Computed values

LDA gives Mg2Ga2S2Se3 (P-3m1) a hole conductivity effective mass (directional harmonic mean) of 0.467 m_e.

r²SCAN predicts that Y3HfZr2P6 (No. 12) has a volume per atom of 20 Å³/atom.